Computed values

[rev-vdW-DF2] the reaction Mo((CH3)3CN)2(CH3)Cl* + H* → Mo((CH3)3CN)2Cl* + CH4* on Mo(110) (remark: further bonds break past the saddle): breaking Mo-C bond distance at the TS = 2.33 Å, forming C-H bond distance at the TS = 1.44 Å, magnitude of the imaginary frequency at the transition state in the rigid-slab approximation = 891 cm^-1, net QTAIM charge on the adsorbate in the transition state = -2.04 e, E_ZPE(TS) − E_ZPE(IS) = 0.03 eV